Calculated properties

crystal  symmetry  theory  remark  result
orthorhombic ordered Sr0.5Ca0.5NbB4  #71  DFT-LDA  -  density of states within about 0.4 eV of the Fermi level 0.281 states/eV per atom
monoclinic Ga2 N3 Sc1 Zr6  #12  hybrid DFT (HSE06)  -  density of states within about 0.4 eV of the Fermi level 0.581 states/eV per atom
hexagonal C2 Ta1 Ti3  #194  SCAN+rVV10  -  density of states within about 0.4 eV of the Fermi level 0.569 states/eV per atom
orthorhombic ordered Al0.625In0.375  #38  hybrid DFT (HSE06)  -  density of states within about 0.4 eV of the Fermi level 0.382 states/eV per atom; highest zone-centre vibration of the computed cell 314.3 cm⁻¹
orthorhombic Au1 Mg3 Zn2  #38  optB86b-vdW  -  density of states within about 0.4 eV of the Fermi level 0.255 states/eV per atom
cubic ordered Zn0.75Hg0.25Sn2  #221  r²SCAN+SOC  doubtful  density of states within about 0.4 eV of the Fermi level 0.301 states/eV per atom
tetragonal Au1 Ta1  #123  SCAN  -  density of states within about 0.4 eV of the Fermi level 0.642 states/eV per atom
tetragonal Mg1 Ni3 W1 Zn1  #139  MS-B86bl  -  density of states within about 0.4 eV of the Fermi level 0.529 states/eV per atom; energy of mixing from WNi3Zn2 and WNi3Mg2 in the P4/mmm structure -19.24 meV/atom